r2SCAN gives intermetallic U2Pt2In (space group P4/mbm) (remark: not the ground state) a density of states within about 0.4 eV of the Fermi energy of 1.212 states/eV per atom, a spin polarisation of the electronic states near the Fermi level of 48.45 % and a maximum local spin moment of 2.287 Bohr magnetons. r2SCAN gives a cobalt-for-nickel substitution in barium nickel tin germanide (BaNiSnGe2) (space group I4mm) (sublattice concentration 1/5) a substitutional energy of 0.72 eV. r2SCAN gives ordered Hf0.5Zr1.5N (space group P-3m1) an a of 6.541 Å and a unit-cell edge length c of 5.236 Å. r2SCAN predicts that yuanjiangite (SnAu) has an a of 4.361 Å, a unit-cell edge length c of 5.598 Å, a crystal density of 11.37 g/cm^3, a mean nearest-neighbour distance of 2.840 Å and a mean separation ⟨d⟩ between gold and its 8 closest neighbors of 2.860 Å. In experiments on it, a = 4.323, c = 5.523 Å (NiAs (B8) type, powder, X-ray diffraction) and the density is 11700 kg/m³ (δ).